{"compound": "α-cristobalite SiO2(101) with 4.9 single Si-OH groups per nm²", "system": "reaction O-Ru(C5H5)* + N2H4 → O-Ru(NHNH2)* + CpH (co-reactant's ligand exchange; following O-H* + RuCp2 → O-Ru(C5H5)* + CpH; the grafted Ru is bonded to one O and one OH of the surface), 1.63 nm² surface cell", "method": "ωB97M-V//r²SCAN+rVV10", "remark": "r2SCAN+rVV10 missed its lab check on barriers; a spin crossing wasn't calculated", "activation barrier (from the adsorbed state) [eV]": 1.69, "transition-state energy (relative to the separated reactants) [eV]": 0.20, "reverse barrier (from an intermediate) [eV]": 0.48, "overall barrier (largest rise from any state to a later one, desorption included) [eV]": 4.27}
{"compound": "diamond cubic Si", "space_group": "Fd-3m", "system": "Ga migration by the vacancy mechanism, path: the lowest for long-range travel, on Si's site, paired with a vacancy of Si, charge -1", "method": "HSE06", "remark": "the same calculation in r2SCAN missed its lab check", "lowest principal value of the saddle's elastic dipole less the ground state's orientation average (positive if it expands the crystal) [eV]": -20.3, "middle principal value of the saddle's elastic dipole less the ground state's orientation average (positive if it expands the crystal) [eV]": -3.8, "highest principal value of the saddle's elastic dipole less the ground state's orientation average (positive if it expands the crystal) [eV]": -1.5}
{"compound": "bare Mo(110)", "system": "ordered monolayer of the sulfonic acid C12H26O3S (R-SO3H → RSO3* + ½ H2, R = dodecyl), 4.77 molecules per nm², 1 per cell", "method": "BEEF-vdW on rev-vdW-DF2 geometries", "remark": "not checked against measurements", "reaction energy per molecule (from the uncoated surface and the gas, negative if favourable) [eV]": -2.88, "work function of the uncoated surface [eV]": 4.79}
{"compound": "amorphous InGaZnO4 of low density (5.24 g/cm³)", "system": "In atom (bonded to 5 O at 2.10 to 2.19 Å), defect-free, quenched sample 8", "method": "r2SCAN", "remark": "such values missed their lab check, which had only other elements; a learned potential made the glass", "quadrupole coupling C_Q of ¹¹⁵In [MHz]": 337, "field-gradient asymmetry η": 0.34}
{"compound": "baddeleyite-type hafnium dioxide", "system": "C_O–N_O pair, charge +1, on the O site with 3 Hf at 2.04 to 2.14 Å, atom: Hf with 5 O at 2.10 to 2.16 Å, 1 N at 2.12 Å and 1 C at 2.31 Å, 2.1 Å from the defect", "method": "r2SCAN", "Bader charge of Hf (ground state) [e]": 2.47, "change in the Bader charge of Hf (from the perfect crystal) [e]": -0.18}
{"compound": "gas-phase reaction LaCp2(NH2) → LaCp2 + NH2", "method": "a collision-limit estimate on r²SCAN-D4//PBE0-D3(BJ)", "remark": "not checked against measurements", "log10 of an upper bound on the high-pressure rate constant in s⁻¹ (200 °C)": -24.7, "log10 of an upper bound on the high-pressure rate constant in s⁻¹ (300 °C)": -17.5, "log10 of an upper bound on the high-pressure rate constant in s⁻¹ (400 °C)": -12.5}
{"compound": "polar Pca2_1 Hf0.5Zr0.5O2(001) slab between the (111) faces of two platinum electrodes shorted together", "system": "idealized single-domain stack with sharp interfaces, ordered alloy film of 8 cation planes, its in-plane lattice imposed on cubic close-packed Pt, polarization taken as the change from cubic fluorite", "method": "TASK on r²SCAN+rVV10 geometries", "remark": "not checked against measurements; the electrode is strained by up to 5.7%; an electrode reconstructed", "out-of-plane electric field in the film (negative if it opposes the polarization) [MV/cm]": 0.8}
{"compound": "reaction Ru(C2H5)Cp(CO)2* → Ru(C2H4)Cp(CO)2* + H* on Ru(0001) precovered with 10.1 O per nm²", "system": "surface cell area 1.59 nm²", "method": "harmonic transition-state theory on rev-vdW-DF2", "remark": "this method missed its lab check on clean surfaces' barriers; any barrier to entering the layer is left out; may be too fast, as any rise to the separated fragments isn't counted", "log10 of the reaction probability per collision from the gas (300 °C, if the layer doesn't block it)": -1.5}